zinc-blende ZnSe in F-43m, (110)-oriented surface, 11.8 Å film
functional: LDA
surface energy: 0.53 J/m²
observed: surface energy = 0.6 J/m² ((110) face, fracture energy, fracture experiments)

hcp iridium, (10-10)-oriented surface, 9.4 Å film
functional: MEAM (force field)
surface energy: 2.86 J/m²

Cu2Sb-type dimanganese arsenide, (001)-oriented surface, 12.6 Å film
functional: r²SCAN
remark: doubtful: it includes the strain energy of another functional's geometry
surface energy: 0.86 J/m²

GdYN2 in P4/mmm, (110)-oriented surface, 7.3 Å film
functional: SevenNet-0 (machine-learned potential)
surface energy: 0.88 J/m²

Ti2MoAl in Fm-3m, (110)-oriented surface, 11.1 Å film
functional: EAM (force field)
surface energy: 1.36 J/m²

Li4CdP2 in R-3m, (11-20)-oriented surface, 8.7 Å film
functional: BLYP
surface energy: 0.44 J/m²

magnesium (Mg) in R-3m, (0001)-oriented surface, 5.2 Å film
functional: PBEsol
surface energy: 0.67 J/m²
observed: Mg (P63/mmc): mean surface energy = 0.79 J/m²

MoGeSi in I4mm, (110)-oriented surface, 11.5 Å film
functional: MACE-MPA-0 (machine-learned potential)
surface energy: 1.53 J/m²

Hf5ZrN6 in P-62m, (10-10)-oriented surface, 14.2 Å film
functional: PET-MAD-S 1.6 (machine-learned potential)
surface energy: 2.80 J/m²

PbCl2-type calcium fluoride, (010)-oriented surface, 5.5 Å film
functional: PBE
surface energy: 0.48 J/m²
observed: CaF2 (Fm-3m): surface energy = 0.45 J/m² (298 K)

ordered CdS0.5Se0.5 in P3m1, (11-20)-oriented surface, 8.6 Å film
functional: PBE
surface energy: 0.26 J/m²

YNi2B2C in I4/mmm, (100) surface, 5.3 Å film
functional: rev-vdW-DF2
remark: doubtful: it includes the strain energy of another functional's geometry
surface energy: 2.48 J/m²

PbSrNb2O6 in I-42m, (100) surface, 5.7 Å film
functional: r²SCAN
remark: doubtful: it includes the strain energy of another functional's geometry
surface energy: 1.04 J/m²

Cd3SeS2 in Imm2, (100)-oriented surface, 8.4 Å film
functional: PET-OMat-S (machine-learned potential)
surface energy: 0.31 J/m²

tungsten mononitride (WN) in P63mc, (10-10)-oriented surface, 7.5 Å film
functional: LDA
surface energy: 1.77 J/m²

YbBiSb in Amm2, (010)-oriented surface, 9.1 Å film
functional: PBE
surface energy: 0.68 J/m²

TiVO4 in Cmmm, (100) surface, 12.9 Å film
functional: PET-OMat-S (machine-learned potential)
surface energy: 0.28 J/m²

InBP2 in P3m1, (11-20)-oriented surface, 3.6 Å film
functional: PBEsol
surface energy: 0.22 J/m²

ordered Ta0.5Nb0.5N in P-6m2, (11-20)-oriented surface, 4.4 Å film
functional: r²SCAN
remark: doubtful: it includes the strain energy of another functional's geometry
surface energy: 3.35 J/m²

α-tantalum, (001)-oriented surface, 16.6 Å film
functional: PBE
surface energy: 2.50 J/m²
observed: Ta (bcc, Im-3m): mean surface energy = 2.9 J/m² (best value, extrapolated to 0 K)

L12 Fe3Pt, (111)-oriented surface, 8.5 Å film
functional: PBEsol
surface energy: 2.27 J/m²

orthorhombic InS in Pnnm, (010) surface, 21.3 Å film
functional: MACE-MPA-0+D3(BJ) (machine-learned potential)
surface energy: 0.85 J/m²

Ru3Cu in P-6m2, (11-20)-oriented surface, 5.4 Å film
functional: PBE
surface energy: 2.83 J/m²

ordered In0.5Al0.5P in Pmc21, (010)-oriented surface, 13.8 Å film
functional: PBEsol
surface energy: 0.67 J/m²

AgPd2AuSn2 in P-3m1, (10-10)-oriented surface, 4.0 Å film
functional: r²SCAN
remark: doubtful: it includes the strain energy of another functional's geometry
surface energy: 0.80 J/m²

ordered Cd0.5Zn0.5Se in Cm, (010)-oriented surface, 10.3 Å film
functional: PBE
remark: doubtful: it includes the strain energy of another functional's geometry
surface energy: 0.22 J/m²

RhPd in R-3m, (10-11)-oriented surface, 9.3 Å film
functional: PET-OMat-S (machine-learned potential)
surface energy: 1.76 J/m²

Al2GeSiO7 in Cm, (010)-oriented surface, 7.8 Å film
functional: r²SCAN
surface energy: 1.82 J/m²

MnP-type rhodium germanide, (001)-oriented surface, 6.5 Å film
functional: CHGNet 0.3.0 (machine-learned potential)
surface energy: 0.83 J/m²

VCoSi in F-43m, (110)-oriented surface, 5.7 Å film
functional: PBE
surface energy: 2.69 J/m²

ordered Nb0.5Ta0.5Mo in Fm-3m, (110)-oriented surface, 9.0 Å film
functional: PBEsol
surface energy: 2.87 J/m²

Cs2MoTlF6 in Fm-3m, (110)-oriented surface, 13.5 Å film
functional: PET-OMat-S (machine-learned potential)
surface energy: 0.18 J/m²